First-principles data

Calculations on triclinic C4K2N4Pd [P-1] with HSE06 yield a total magnetic moment per atom of 0.0 Bohr magnetons per atom.

With r²SCAN, we obtain for layered perovskite LaO7RbTa2 a formation energy from the elements of -3.2 eV/atom.